DFT results

reduced-density amorphous InGaZnO₄ (ρ = 5.24 g cm⁻³), In atom (bonded to 5 O at 2.07 to 2.21 Å), defect-free, quenched sample 2 by r²SCAN with semicore states (remark: such values missed their lab check, which had only other elements; a learned potential made the glass) => ¹¹⁵In quadrupolar coupling constant C_Q -115 MHz